G₀W₀@r²SCAN predicts that spinel ZnCo2S4 (start: r²SCAN) has a minimum direct G0W0 band gap (r2SCAN starting point) of 1.39 eV and an energy of the minimum direct gap above E_g in r²SCAN-based G₀W₀ of 0.07 eV.
G₀W₀@r²SCAN predicts that NaYS4 (space group P4/nbm, tetragonal) (start: r²SCAN) has a minimum direct G0W0 band gap (r2SCAN starting point) of 3.16 eV and an energy of the minimum direct gap above E_g in r²SCAN-based G₀W₀ of 0.65 eV.
G₀W₀@r²SCAN gives CsBaBi (space group P63/mmc, hexagonal) (start: r²SCAN) a minimum direct G0W0 band gap (r2SCAN starting point) of 1.29 eV and an energy of the minimum direct gap above E_g in r²SCAN-based G₀W₀ of 0.10 eV.
G₀W₀@r²SCAN gives Hf2GeO6 (space group C2/c) (start: r²SCAN) a minimum direct G0W0 band gap (r2SCAN starting point) of 6.84 eV and an energy of the minimum direct gap above E_g in r²SCAN-based G₀W₀ of 0.09 eV.
G₀W₀@r²SCAN gives K3TaS4 (space group I-43m, cubic) (start: r²SCAN) a minimum direct G0W0 band gap (r2SCAN starting point) of 4.45 eV and an energy of the minimum direct gap above E_g in r²SCAN-based G₀W₀ of 0.00 eV.
G₀W₀@r²SCAN gives RbAgC2 (space group P4/mmm, tetragonal) (start: r²SCAN) a minimum direct G0W0 band gap (r2SCAN starting point) of 4.83 eV and an energy of the minimum direct gap above E_g in r²SCAN-based G₀W₀ of 0.24 eV.
G₀W₀@r²SCAN gives LuOCl (space group P63mc) a minimum direct G0W0 band gap (r2SCAN starting point) of 7.21 eV and an energy of the minimum direct gap above E_g in r²SCAN-based G₀W₀ of 0.22 eV.
G₀W₀@r²SCAN predicts that NaPS3 (space group P21, monoclinic) has a minimum direct G0W0 band gap (r2SCAN starting point) of 4.82 eV and an energy of the minimum direct gap above E_g in r²SCAN-based G₀W₀ of 0.19 eV.
G₀W₀@r²SCAN predicts that GeSi2O6 (space group C2) has a minimum direct G0W0 band gap (r2SCAN starting point) of 8.75 eV and an energy of the minimum direct gap above E_g in r²SCAN-based G₀W₀ of 0.21 eV.
G₀W₀@r²SCAN gives Cs2AgTaS4 (space group C2) (start: r²SCAN) a minimum direct G0W0 band gap (r2SCAN starting point) of 4.24 eV and an energy of the minimum direct gap above E_g in r²SCAN-based G₀W₀ of 0.09 eV.
G₀W₀@r²SCAN predicts that Tl2PtF6 (space group P-3m1, trigonal) (start: r²SCAN) has a minimum direct G0W0 band gap (r2SCAN starting point) of 5.26 eV and an energy of the minimum direct gap above E_g in r²SCAN-based G₀W₀ of 0.03 eV.
G₀W₀@r²SCAN predicts that NaOCN (sodium cyanate) (space group R3m, rhombohedral) (start: r²SCAN) has a minimum direct G0W0 band gap (r2SCAN starting point) of 8.46 eV and an energy of the minimum direct gap above E_g in r²SCAN-based G₀W₀ of 0.21 eV.
G₀W₀@r²SCAN predicts that IrTe2Cl (space group Pca21, orthorhombic) (start: r²SCAN) has a minimum direct G0W0 band gap (r2SCAN starting point) of 1.90 eV and an energy of the minimum direct gap above E_g in r²SCAN-based G₀W₀ of 0.02 eV.
G₀W₀@r²SCAN gives BaGaSiH (space group P3m1) (start: r²SCAN) a minimum direct G0W0 band gap (r2SCAN starting point) of 1.59 eV and an energy of the minimum direct gap above E_g in r²SCAN-based G₀W₀ of 0.51 eV.
G₀W₀@r²SCAN predicts that AgRhP2Se6 (space group C2/c, monoclinic) has a minimum direct G0W0 band gap (r2SCAN starting point) of 1.99 eV and an energy of the minimum direct gap above E_g in r²SCAN-based G₀W₀ of 0.10 eV.
G₀W₀@r²SCAN predicts that SrBi2Te4 (space group R-3m) (start: r²SCAN) has a minimum direct G0W0 band gap (r2SCAN starting point) of 1.42 eV and an energy of the minimum direct gap above E_g in r²SCAN-based G₀W₀ of 0.00 eV.